Computed values

Calculations on La6BiSe5 (space group C2/m, monoclinic) with PET-OMAD-S (machine-learned potential) (remark: without LO-TO splitting) yield a highest Γ-point phonon frequency of 192 cm^-1.